formula, space group, functional, result
triclinic BaBiCoO₄, "P1̄, no. 2", r²SCAN+U, NN Co–O separation 1.75 Å; NN Bi–O separation 2.05 Å; NN Ba–O separation 2.62 Å
monoclinic ZnIn₃Sn, "P2₁/c, no. 14", r²SCAN, shortest Zn–Zn bond length 2.54 Å; NN Zn–In separation 2.77 Å; NN Zn–Sn separation 2.88 Å; shortest In–In bond length 3.01 Å
tetragonal U₂Co₂Sn, "P4/mbm, no. 127", r²SCAN, NN U–Co separation 2.70 Å; NN Co–Sn separation 2.82 Å
tetragonal VZnGa, "P4/nmm, no. 129", r²SCAN, shortest V–V bond length 2.62 Å; NN V–Ga separation 2.63 Å; NN Zn–Ga separation 2.69 Å
Na2BaSrBr6, R3, r²SCAN+rVV10, NN Na–Br separation 2.87 Å; NN Sr–Br separation 3.04 Å; NN Ba–Br separation 3.17 Å
CsTl2TmCl6, R3, r²SCAN+rVV10, NN Tm–Cl separation 2.58 Å; NN Tl–Cl separation 3.10 Å; NN Cs–Cl separation 3.29 Å
Mg6MnGa2, Cm, r²SCAN, shortest Mn–Mn bond length 2.75 Å; NN Mg–Mn separation 2.81 Å; NN Mg–Ga separation 2.84 Å
orthorhombic Y₃CoSi₂, "Pnma, no. 62", r²SCAN, NN Co–Si separation 2.39 Å; NN Y–Co separation 2.79 Å; NN Y–Si separation 2.92 Å
trigonal CsNdMo₂O₈, "P3̄m1, no. 164", r²SCAN, NN Mo–O separation 1.72 Å; NN Nd–O separation 2.35 Å; NN Cs–O separation 3.26 Å
Mn3Fe2Sb(PO4)6, P1, r²SCAN+U, NN P–O separation 1.48 Å; NN Mn–O separation 1.88 Å; NN Sb–O separation 1.92 Å; NN Fe–O separation 2.00 Å
monoclinic Ba₂Ag(BO₃)₂, "C2/m, no. 12", r²SCAN, NN B–O separation 1.35 Å; NN Ag–O separation 2.15 Å; NN Ba–O separation 2.66 Å
monoclinic BaH₂Te₂O₈, "P2₁/c, no. 14", r²SCAN, NN H–O separation 0.99 Å; NN Te–O separation 1.82 Å; NN Ba–O separation 2.69 Å